DFT results

intermetallic ScTaCo (P4/nbm) by hybrid DFT (HSE06) -> calculated band gap 0.00 eV
HfZrW2Se2Te6 (Pm) by sX-LDA -> calculated band gap 0.00 eV
β-manganese dioxide (P42/mnm), under biaxial strain of +0.75% in the (001) plane by HISS -> calculated band gap 2.44 eV [expt.: unstrained MnO2 (pyrolusite, P42/mnm): band gap = 0.25 eV]
intermetallic MnNi2Li (Fm-3m) by PBEsol+SOC -> calculated band gap 0.00 eV